Calculated properties

Calculations on CN adsorbed on Al/Ru-terminated RuAl(110) with rev-vdW-DF2 (remark: this method missed its lab check) yield a formation energy taking CH$_4$(g), NH$_3$(g) and H$_2$(g) as reference states of 1.73 eV. With ωB97X-D3(BJ), we obtain for the gas-phase conversion of RuCl3F to RuCl2F2 via protonolysis by HF with release of HCl (remark: a ground state's spin is unsure) a Δ$_r$S(298 K, 1 bar) of 13.5 J/(mol K) and a ΔZPE of reaction of -4.0 kJ/mol. Calculations on the reaction SiH3N(CH3)2* → N(CH3)2* + SiH3* on Ni-terminated δ-Ni2Si(100) (axes b < a < c) precovered with 5.7 Cl per nm² (simulation cell of 1.05 nm² in the surface plane) with optB88-vdW//rev-vdW-DF2 (remark: the same calculation in rev-vdW-DF2 missed its lab check on clean surfaces' barriers; the layer rearranges into a higher form than its reference, and a lower one may exist) yield a transition-state level on the energy profile, with the gas-phase reactant as zero of -0.97 eV and a transition-state destabilisation relative to the clean surface, both energies referenced to the gas (positive = less stable) of 0.29 eV. With r²SCAN, we obtain for a Ga atom (bonded to 5 O; 2.29 Å from the defect) at interstitial H (charge -1; as a hydroxyl; nearest metals Ga at 2.3 Å, Ga at 2.6 Å, Ga at 2.7 Å, Zn at 3.0 Å and Ga at 3.2 Å) in gallium zinc oxide (amorphous, 5 Ga per 1 Zn) (remark: not checked against measurements; a learned potential made the glass; metals trap two of the electrons; includes a lasting rearrangement of the glass; without the cell's charged background, about 0.2 eV higher per unit of positive charge; with the core hole its sign may differ) a Ga 1s BE shift (initial state only) vs. mean Ga BE of the defect-free film of -0.37 eV and an initial-state Ga 1s core-level binding energy shift relative to the same atom in the defect-free structure of -0.22 eV. With r²SCAN, we obtain for C on Al's site next to Cl on O's site in alpha-Al2O3 (space group R-3c) (charge 0, C1 symmetry, local vibrational mode: the highest of 2) a proportion of the vibrational mode's kinetic energy localised on the carbon of the defect of 0.64, a fractional contribution to the kinetic energy of the mode from one oxygen atom located 1.38 Å from the defect carbon of 0.24, a fractional contribution to the kinetic energy of the mode from one oxygen atom located 1.41 Å from the defect carbon of 0.07 and an angle between the c axis and the displacement of the defect C atom of 43 °. Calculations on MoO2I2 adsorbed on Mo(321) precovered with 5.4 Si per nm² (1.11 nm² cell) with rev-vdW-DF2 (remark: this method missed its lab check on clean surfaces; it may split as it lands; the clean surface was searched harder than the layer) yield an adsorption energy difference from the bare surface (positive if weaker) of 2.58 eV. With r2SCAN-D4/SMD//B3LYP-D4, we obtain for the aqueous oxidation of the Si-Ge bond of Si(GeH3)3-GeH3 (a cluster model of SiGe) by ClO⁻ (3 further explicit waters, etchant at 1 mol/L, one-step oxidation) (remark: this method missed its lab check) a ΔG$_{RC}$ relative to isolated reactants (T = 25 °C) of 26.5 kJ/mol, a Gibbs energy of the transition state relative to the separated reactants (Si-O forms, Ge-O forms, Si-Ge breaks and O-Cl breaks, 25 °C) of 42.5 kJ/mol and a free energy of the product complex with respect to the isolated reactants at 25 °C of -341.5 kJ/mol. With r2SCAN on HSE06 geometries, we obtain for the Se$_{\mathrm{As}}$–V$_{\mathrm{Ga}}$ pair in GaAs (charge 0, spin 1, about Cs symmetry, nucleus: As with 3 Ga at 2.44 to 2.47 Å, 3.63 Å from the atom with the most spin) (remark: the ground state is unsure; the isotropic part lacks core polarization; in a test radical the isotropic part was over 25% off the all-electron value) an isotropic hyperfine coupling to arsenic-75 of 213 MHz and an axial hyperfine interaction parameter b for ⁷⁵As (where A∥ = a + 2b) of 32.5 MHz. With HSE06 ΔSCF on r2SCAN+rVV10 geometries, we obtain for an F atom (in ClF; bonded to Cl) of reacted ClF3 (split into ClF (on O) and 2 × F (on Hf)) on bare (001) surface of monoclinic HfO$_2$ (θ = 0.95 nm⁻²) (remark: its lab check passed, but had no case like this; the surface is metastable, as it has a lower form; other products may be lower; less sure, as electrons probably drifted into a level that the hole pulls down) a binding energy E$_b$ of the fluorine 1s level with respect to the vacuum level of the surface without adsorbates (calibrated to one measured line) of 689.89 eV. With HSE06 + one-dimensional multiphonon theory, we obtain for a Bi$_{\mathrm{Y}}$ center in cubic Y$_2$O$_3$ (space group Ia$\bar{3}$) (6-fold O-coordinated Y site, mean distance 2.28 Å, total magnetic moment 0 μB for q = +2 and 1 μB for q = +1) (remark: one charge is never the lowest (negative U); the host also self-traps holes; such values missed their lab check badly, and real capture can be far faster) a hole capture cross section by direct multiphonon emission at room temperature for the defect in charge state +1 of 5.8e-21 cm², a hole capture cross section by direct multiphonon emission at 150 K for the defect in charge state +1 of 3.2e-22 cm², a hole capture cross section by direct multiphonon emission at 450 K for the defect in charge state +1 of 2.7e-20 cm², a C$_p$ (300 K, direct multiphonon capture, defect charge q = +1 before capture) of 4e-14 cm³/s and a local Arrhenius activation energy of the cross-section for capturing a hole at charge +1, near 300 K of 0.10 eV. With HSE06 on r2SCAN geometries, we obtain for a Zn atom (bonded to 5 O at 1.92 to 2.27 Å) in amorphous In-Ga-Zn-O (In:Ga:Zn = 2:3:1) (defect-free, melt-quenched sample 8) (remark: such values missed their lab check; a learned potential made the glass; the sign means little, as η is near 1) a C_Q(⁶⁷Zn) of -10.0 MHz. Calculations on an O$_{\mathrm{i}}$ center in MoP (space group P$\bar{6}$m2) (p(H$_2$O) = p(H$_2$) = 1 bar, assuming no compound formation) with RPBE on rescaled r2SCAN geometries (remark: not checked against measurements) yield a base-10 logarithm of the solid solubility of oxygen at 100 °C in atoms per matrix atom of -42.7, a base-10 logarithm of the solid solubility of oxygen at 400 °C in atoms per matrix atom of -24.8 and a base-10 logarithm of the solid solubility of oxygen at 800 °C in atoms per matrix atom of -16.3. With ωB97M-V/SMD//B3LYP-D4, we obtain for ScF$_2$(H$_2$O)–OSc(OH)$_2$(H$_2$O) + H2O (aqueous Sc–O cleavage, Sc$_2$O$_3$ cluster model) (microsolvated by 3 additional waters, hydrolysis in pure water) (remark: this method missed its lab check; the change with temperature is unreliable; the metal has fewer neighbors than in many solids, so may react far more easily than its film; the metal may hold too few waters; ωB97M-V's barriers on metals are below measured ones; forms with a further bridge, which can be much lower, were left out) a Gibbs free energy of activation ΔG‡ at 80 °C for the greatest climb from the reactants or any previously reached minimum of 52.4 kJ/mol, a log10 of the per-bond transition state theory rate in s⁻¹ at 80 °C in pure H2O of 5.1 and a log10 of the per-bond transition state theory rate in s⁻¹ at 160 °C in pure H2O of 6.3. With rev-vdW-DF2//r2SCAN+rVV10, we obtain for the reaction PH2* → PH* + H* (decomposition of an adsorbed fragment; the group's H moves to a surface Si atom that is bonded to its site) at the two atoms of one dimer (Si-PH2 and bare Si) on otherwise H-covered 3C-SiC(001)-2×1 (1.52 nm² cell) (remark: r2SCAN+rVV10 missed its lab check on barriers; the reference surface relaxed to a lower form) a reaction barrier of 1.00 eV and a backward reaction barrier of 1.28 eV. With PBEsol, we obtain for C diffusion along the (11-23)[1-100] symmetric tilt grain boundary in hcp Ru (remark: the same calculation in r2SCAN missed its lab check) a segregation energy from the energetically most favorable site in bulk ruthenium (negative if exothermic) of -1.28 eV. With harmonic transition-state theory on RPBE//rev-vdW-DF2, we obtain for decomposition of adsorbed Co(CH$_2$CHCH$_2$)(CO) to adsorbed Co(CH$_2$CHCH$_2$) and adsorbed CO on Co/Si-terminated CoSi$_2$(110) a decadic logarithm of the forward rate coefficient in s⁻¹ at 200 °C of 10.1, a decadic logarithm of the forward rate coefficient in s⁻¹ at 300 °C of 10.6, a decadic logarithm of the forward rate coefficient in s⁻¹ at 400 °C of 10.9 and a log10(k$_{rev}$/s⁻¹) at 300 °C, per site at unit coverages of 1.0. Calculations on the etch step H2O2(g) → H2O (near the surface, with no covalent bond to it) + O (on the site's neighbour Si and a further Si), with the surface's Si-Si parted (the first reaction of H2O2 near the Si-Si back bond of (*Si)2(*SiH)SiH; biaxially strained by -2%) on H/Si(100)-(2×1) with H-Si-Si-H dimers (periodic slab with a lateral area of 1.14 nm²) with transition-state theory on RPBE//r2SCAN+rVV10 (remark: r2SCAN+rVV10 missed its lab check on barriers; another bond may react more easily) yield a decadic logarithm of the barrier-crossing frequency per vacant site in s⁻¹ from the gas at 1 Torr and 25 °C of -14.0, a decadic logarithm of the barrier-crossing frequency per vacant site in s⁻¹ from the gas at 1 Torr and 250 °C of -6.8 and a decadic logarithm of the barrier-crossing frequency per vacant site in s⁻¹ from the gas at 1 Torr and 600 °C of -2.8. Calculations on the reaction O-AsCl2* + H2O → O-AsCl(OH)* + HCl (co-reactant's ligand exchange; following O-H* + AsCl3 → O-AsCl2* + HCl; the grafted As is bonded to one O of the surface) on OH-terminated α-cristobalite SiO$_2$(101) with 4.9 OH nm⁻² as single silanols (periodic cell with a 1.63 nm² cross section) with HSE06-D3(BJ)//r2SCAN+rVV10 with a CCSD(T) cluster correction (remark: r2SCAN+rVV10 missed its lab check on barriers; a higher saddle may lie on the way) yield an E$_{act}$ (adsorbed reactants → TS) of 1.15 eV, a ΔE$_{TS}$ (vs. separated reactants) of 0.39 eV, an activation barrier for the reverse reaction, starting from the adsorbed products of 0.52 eV and an overall activation energy (maximum energy increase from any state to any later state, including desorption) of 1.15 eV. Calculations on the C$_{\mathrm{Si}}$–Ge$_{\mathrm{Si}}$ pair in β-Si$_3$N$_4$ (space group P6$_3$/m) (charge -1, spin 1/2, about C1 symmetry, nucleus: Ge with 4 N at 1.81 to 1.88 Å, part of the defect, 3.02 Å from the atom with the most spin) with DD-PBE0 on HSE06 geometries (remark: the isotropic part lacks core polarization) yield an isotropic ⁷³Ge hyperfine constant of -76.4 MHz and a ⁷³Ge anisotropic hf coupling A$_{aniso}$ (A∥ = A$_{iso}$ + 2A_aniso) of -2.47 MHz. With r²SCAN, we obtain for a Nb$_{\mathrm{Ti}}$ center in antiferrodistortive TiSrO$_3$ (in the q = +1 charge state) (remark: such values missed their lab check) an initial-state O 1s core-level shift (CLS) in binding energy vs. pristine bulk, mean over 6 atoms 2.0 Å from the defect centre of 0.24 eV and an initial-state O 1s core-level shift (CLS) in binding energy vs. pristine bulk, mean over 2 atoms 4.3 Å from the defect centre of 0.05 eV. Calculations on gaseous NbBr (name: niobium monobromide) with binary-encounter-Bethe (BEB) theory on G0W0 levels//ωB97X-D3(BJ) (remark: not checked against measurements) yield a total cross section for ionization by electron impact at 50 eV of 11.8 Å², a total cross section for ionization by electron impact at 70 eV of 11.7 Å², a total cross section for ionization by electron impact at 100 eV of 10.8 Å², a total cross section for ionization by electron impact at 200 eV of 8.01 Å², a total cross section for ionization by electron impact at 500 eV of 4.49 Å² and a total cross section for ionization by electron impact at 1000 eV of 2.67 Å². Calculations on the reaction Rh(acac)(cod)* → Rh(acac)* + cod* on Rh(211) precovered with 5.6 Al per nm² (1.78 nm² cell, acac: acetylacetonate, cod: 1,5-cyclooctadiene) with RPBE//rev-vdW-DF2 (remark: the clean surface was searched harder than the layer) yield a transition-state destabilisation relative to the clean surface, both energies referenced to the gas (positive = less stable) of 0.16 eV. Calculations on an H atom (neighbours Ga at 1.66 Å (which has 5 O), Zn at 1.86 Å (5 O); nearest O at 2.46 and 2.52 Å) at an O vacancy holding two H (charge 0; as two H on metals; the missing O was bonded to 3 Ga and 1 Zn; nearest metals Ga at 1.7 Å, Ga at 2.0 Å, Ga at 2.4 Å, Zn at 2.7 Å and Ga at 3.5 Å) in amorphous In-Ga-Zn-O (In:Ga:Zn = 1:4:1) with HSE06 on r2SCAN geometries (remark: such values missed their lab check, which had only other elements; a learned potential made the glass) yield a nuclear quadrupole coupling constant C_Q of ²H of 0.045 MHz and an electric field gradient asymmetry parameter of 0.74. With BEEF-vdW on rev-vdW-DF2 geometries, we obtain for an ordered monolayer of the carboxylic acid C11H5F17O2 (R-COOH → RCOO* + ½ H2, R = 1H,1H,2H,2H-perfluorodecyl) on clean ZrN(100) surface (remark: not checked against measurements; a small difference, which magnifies errors) a ΔE$_{rxn}$ per additional molecule for a coverage change from 2.73 to 3.18 nm⁻² (exothermic if negative) of -3.8 eV and a ΔE$_{rxn}$ per additional molecule for a coverage change from 3.18 to 3.82 nm⁻² (exothermic if negative) of -3.5 eV.